Task: estimate the transition-state theory on HSE06-D3(BJ)//r2SCAN+rVV10 result for the reaction [C6H5N]H* + HfCl4 → [C6H5N]HfCl3* + HCl at a full inhibitor layer of aniline (bound by aniline + OH* → C6H6N* + H2O; 3.6 per nm²) on wz-CoO(0001) with 5.7 bridging OH nm⁻², as a model of the native oxide on cobalt (at a gas pressure of 10 Pa, in a 1.40 nm² simulation cell) (remark: not checked against measurements; from a constrained structure, not a true saddle; the products lie above the transition state; with estimated vibrations).
Answer: log10 of the forward rate constant from the adsorbed state (s⁻¹) at 250 °C -20.9

Task: estimate the r2SCAN+rVV10 result for W(CO)₆ adsorbate on the clean (111) surface of rhodium (associative (non-dissociative) adsorption at 1.01 nm⁻²) (remark: at best metastable, as a reacted form is lower in r2SCAN+rVV10).
Answer: surface distortion energy 0.00 eV, adsorbate deformation energy 0.02 eV, E_int between the deformed adsorbate and surface -0.65 eV and Ec^nl contribution to E_ads -0.55 eV

Task: estimate the HSE result for the Ge_In-N_O associate in bixbyite indium oxide (Ia3̄) (defect charge +1, S = 1/2, In position (6 × O, d_avg = 2.18 Å), ~C1 point symmetry) (remark: this charge is never the stable one).
Answer: net spin magnetization summed over all Ge sites -0.01 electrons, net spin magnetization summed over all In sites 0.00 electrons, net spin magnetization summed over all N sites 0.83 electrons and net spin magnetization summed over all O sites 0.18 electrons

Q: What does B2GP-PLYP-D3(BJ)//ωB97X-D3(BJ) give for H-atom loss on electron ionization of gaseous HfH₂F₂ (products: HfHF₂⁺ + H + 2 e⁻) (remark: not checked against measurements)?
A: The minimum energy thermochemically required for the reaction at 0 K is 11.05 eV.

Task: estimate the LAK on r2SCAN geometries result for an O atom (bonded to 3 In and 1 Ga; 3.99 Å from the defect) at interstitial H (charge -1; as a hydroxyl; nearest metals Zn at 2.5 Å, Zn at 2.6 Å, Ga at 2.7 Å, In at 2.8 Å and Ga at 3.0 Å) in amorphous InGaZnO_x (In/Ga/Zn molar ratio 2/1/1) (remark: such values missed their lab check; a learned potential made the glass; the structure isn't a minimum in HSE06; metals trap two of the electrons, and in HSE06 such forms are almost never as stable as charge +1; includes a lasting rearrangement of the glass).
Answer: ¹⁷O quadrupole coupling constant (C_Q) 4.28 MHz

Task: estimate the r2SCAN+rVV10 result for w-AlN:Nd with Nd at 8.33% of cation sites (zero stress, single Al₄₄Nd₄N₄₈ SQS, homogeneous polarization switching via the nonpolar h-BN-like phase) (remark: this method missed its lab check; real films switch at far lower fields).
Answer: intrinsic coercive field from the maximum slope of the switching path, forward 31.6 MV/cm and intrinsic coercive field for backward switching, from the steepest slope of the energy path 31.3 MV/cm

Q: What does DD-RSH-CAM give for the point defect Ru_Mg in rutile magnesium fluoride (P4₂/mnm) (remark: this charge state isn't settled)?
A: The distance between Ru and its nearest neighbor F in the -4 charge state is 2.39 Å and the Ru off-site displacement, q = -4 is 1.79 Å.

Task: estimate the ωB97M-V/SMD//B3LYP-D4 result for the aqueous cleavage of the B-F bond of [B(OH)2F-F]⁻ by water (3 further explicit waters, in pure water, dissociative path) (remark: this method missed its lab check).
Answer: ΔGRC relative to isolated reactants (T = 25 °C) 12.2 kJ/mol, Gibbs energy of the first transition state relative to the separated reactants (B-F breaks, 25 °C) 57.2 kJ/mol, Gibbs free energy of the intermediate (bond cleaved, nothing in its place) relative to the separated reactants at 25 °C 26.8 kJ/mol, Gibbs free energy of TS2 (B–O bond formation) relative to the separated reactants at 25 °C 58.0 kJ/mol and relative Gibbs energy of the post-reaction complex (25 °C, separated reactants as zero) 35.4 kJ/mol